RuRhP (Pnma), (210) slab; PET-MAD; transition-state energy for H2O dissociation (MLIP energies and geometries): -0.02 eV; ΔE_ads of undissociated H2O (relaxed and computed with an ML potential): -0.70 eV; H2O dissociation final-state energy EFS (adjacent fragments, ML potential energies and geometries): -0.23 eV